Simulation summary

At the transition-state theory on optB88-vdW//r2SCAN+rVV10 level, the reaction [CH3O3S]* + MoCl5 → Cl* + [CH3O3S]MoCl4 at a full inhibitor layer of methanesulfonic acid (bound by MeSO3H + NH2* → CH3SO3* + NH3; 3.4 per nm²) on non-crystalline Si3N4 with 4.3 surface NH2 and 4.3 surface NH per square nanometer (lateral cell area 1.16 nm², under 10 Pa of gas) (remark: not checked against measurements; its edge-sharing tetrahedra may be unusually reactive; one patch of a glass that a learned potential made; the slab has a lower form; with estimated vibrations) shows a log10 of the net rate per site in s⁻¹, ignoring competing reactions (250 °C) of -14.7, a log10 of the net rate per site in s⁻¹, ignoring competing reactions (400 °C) of -11.9 and a log10 of the net rate per site in s⁻¹, ignoring competing reactions (550 °C) of -10.1.

At the ωB97X-D3(BJ) level, gaseous GeMe3(CH2Ph)⁺ (doublet, cation of: (benzyl)trimethylgermane) shows a highest Hirshfeld spin population on one methyl ligand of 0.04 and a Hirshfeld spin population on the benzyl ligand of 0.83.

At the r2SCAN ΔSCF level, an O atom (of a hydroxyl; neighbours In at 2.10 Å (which has 6 O), Zn at 2.15 Å (5 O), In at 2.38 Å (5 O); H at 1.003 Å; 1.0 Å from the defect) at an O vacancy holding two H (charge +2; as one H on metal and a hydroxyl; the missing O was bonded to 2 In and 2 Zn; nearest metals In at 2.2 Å, In at 2.6 Å, Zn at 2.7 Å, Zn at 3.0 Å and In at 3.8 Å) in amorphous In-Ga-Zn oxide (In:Ga:Zn = 2:1:2) (remark: a learned potential made the glass; the structure isn't a minimum in HSE06; without the cell's charged background, about 0.2 eV higher per unit of positive charge) shows a core-level O 1s binding-energy shift (relative to its element's mean in the defect-free film) of 1.04 eV.

According to r2SCAN ΔSCF on r2SCAN+rVV10 geometries, a surface O atom (bonded to H and 2 Al; donating an H bond to O; 3.4 Å below the adsorbate-free surface's top heavy atom) beside reacted HF (split into F (on Al) and H (on O)) on a-Al2O3 (7.2 OH/nm²) (adsorbate coverage of 0.90 per nm²) (remark: its lab check passed, but had no case like this; one small patch, and a learned potential made the glass; the surface is metastable, as it has a lower form; other products may be lower) has a core-level O 1s binding energy (from the vacuum level of the adsorbate-free surface, calibrated to one measured line) of 537.07 eV, a core-level O 1s binding-energy shift (relative to the substrate's own line) of 1.04 eV, an initial-state part of the O 1s shift (relative to the substrate's own line) of 0.49 eV and a final-state (screening) part of the O 1s shift (relative to the substrate's own line) of 0.55 eV.

At the LDA level, an antiparallel bilayer of GaSe-type AlS on H-MoTe2 in AbA BaaB stacking (sites labeled bottom to top, uppercase for anions and lowercase for cations, strained to the same lattice parameter) (remark: not checked against measurements) shows a valence band maximum relative to the vacuum above of -5.157 eV and a conduction band minimum relative to the vacuum above of -4.441 eV.

According to harmonic transition-state theory on RPBE//rev-vdW-DF2, the ring-opening step cyclo[CCCHCHCHCH]* -> CCHCHCHCHC* on the Ru(10-11) surface has a log10 of the forward rate constant in s⁻¹ (200 °C) of 0.2, a log10 of the forward rate constant in s⁻¹ (300 °C) of 2.6, a log10 of the forward rate constant in s⁻¹ (400 °C) of 4.2 and a log10 of the backward rate constant in s⁻¹ (300 °C) of -3.1.

At the CCSD(T)//ωB97X-D3(BJ) level, Br atom elimination from InBr2 upon gas-phase electron capture to leave the InBr⁻ anion (remark: not checked against measurements) shows a thermochemical threshold energy at 0 K of 0.81 eV.

At the DLPNO-CCSD(T)/CBS//B3LYP-D4 plus ωB97M-V/SMD solvation with no outer waters level, the reaction of [TaF(OH)5]⁻ with HF in water to give [TaF2(OH)4]⁻ and H2O (remark: not checked against measurements, and ωB97M-V/SMD's mean absolute error on binding constants is 8.1 log units) shows a log10 of the equilibrium constant at 25 °C of 10.1.

At the harmonic transition-state theory on optB88-vdW//rev-vdW-DF2 level, the reaction SiClI2* → SiClI* + I* on Si-terminated C49-TiSi2(021) (axes a < c < b) (remark: the same calculation in rev-vdW-DF2 missed its lab check on barriers; the barrier may be far too high, as the path may not begin at the reactant's lowest pose) shows a log10 of the backward rate constant in s⁻¹ (300 °C, per site at unit coverages) of 3.9.

At the PBEsol level, polar orthorhombic ZrO2 (space group 29) with cation-site Cr at 12.5% and compensating O vacancies on 3.12% of the O sublattice (σ = 0, Zr28Cr4O62 SQS (one configuration), monodomain, direction 1 = longest axis, direction 3 = +P defined from the fluorite structure) (remark: not checked against measurements) shows a piezoelectric constant e33 of -1.06 C/m², a piezoelectric constant e31 of -0.79 C/m², a piezoelectric constant e32 of -1.31 C/m², a piezoelectric constant e15 of -0.07 C/m² and a piezoelectric constant e24 of 0.70 C/m².

According to transition-state theory on r2SCAN+rVV10, the reaction O-H* + HfCp(NMe2)3 → O-Hf(C5H5)(NMe2)2* + HNMe2 (HfCp(NMe2)3 = (cyclopentadienyl)tris(dimethylamido)hafnium) at a full inhibitor layer of butanethiol (bound by BuSH + OH* → C4H9S* + H2O; 3.3 per nm²), less one molecule per cell, on a-HfO2 (6.7 OH/nm²) (lateral cell area 1.19 nm², under 10 Pa of gas) (remark: not checked against measurements; an unconfirmed saddle; one patch of a glass that a learned potential made; the separated products may be too high; with estimated vibrations) has a log10 of the net rate per site in s⁻¹, ignoring competing reactions (150 °C) of 3.5, a log10 of the net rate per site in s⁻¹, ignoring competing reactions (250 °C) of 1.5 and a log10 of the net rate per site in s⁻¹, ignoring competing reactions (350 °C) of 0.1.

At the DD-PBE0 on r2SCAN geometries level, an extra La atom in amorphous Si2N2O (charge +1, mean over cells) (remark: not checked against measurements; a learned potential made the glass; the guest binds to a flaw of the glass in some cells; a lower path may be missing) shows a barrier to migrate 10 Å from its lowest site of 6.42 eV.

At the r2SCAN+rVV10 level, TiN(100) slab, initially bare, with F surface coverage of 1.4 atoms per square nanometre (surface unit cell of 0.71 nm²) (remark: from a provisional projection) shows a mean ICOHP of the intact back bonds to N before the modification (surface Ti bonded to 1 F of the added atoms) of -3.51 eV and a mean ICOHP of the intact back bonds to N after the modification (surface Ti bonded to 1 F of the added atoms) of -2.97 eV.

At the harmonic transition-state theory on r2SCAN+rVV10//rev-vdW-DF2 level, the elementary step C2H5* + O* → C2H4* + OH* on Rh(211) (remark: the same calculation in rev-vdW-DF2 missed its lab check on barriers; the slab's lower magnetic state isn't used) shows a log10 of the forward rate constant in s⁻¹ (200 °C, per site at unit coverages) of 1.4, a log10 of the forward rate constant in s⁻¹ (300 °C, per site at unit coverages) of 3.3, a log10 of the forward rate constant in s⁻¹ (400 °C, per site at unit coverages) of 4.7 and a log10 of the backward rate constant in s⁻¹ (300 °C, per site at unit coverages) of -1.8.

According to RPBE, vacancy-assisted diffusion of substitutional Zr on Ni sites in MnP-type NiSi (Pnma, #62) (path: the lowest for long-range travel along one line) (remark: a rival form or path lies close; not checked against measurements) has a lowest principal value of the saddle's elastic dipole less the ground state's orientation average (positive if it expands the crystal) of -1.6 eV, a middle principal value of the saddle's elastic dipole less the ground state's orientation average (positive if it expands the crystal) of 3.7 eV and a highest principal value of the saddle's elastic dipole less the ground state's orientation average (positive if it expands the crystal) of 19.2 eV.

According to r2SCAN+rVV10, interstitial Mo in AlSb has a distance from the Mo atom to its nearest neighbour, Al (charge +2) of 2.67 Å and a distance from the Mo atom to its nearest neighbour, Al (charge +1) of 2.63 Å.